α-cristobalite SiO2(101) with 4.9 single silanols per nm², band of the bend of CH bonded to two C and Mg (mixed with the C-C stretch of CH bonded to two C and Mg; the 2nd highest in wavenumber of 4 such; 2 modes per cell) at the reacting site after the step O-SiMe3* + MgCp2 → O-Mg(C5H5)* + Si(C5H5)Me3 (earlier: SiMe3(NMe2) binds at O-H and loses NMe2 as HNMe2), 1.6 nm² cell
functional: PBEsol
remark: such values missed their lab check in r2SCAN+rVV10; the product may have lower forms
harmonic band position averaged over modes with intensities as weights: 994 cm^-1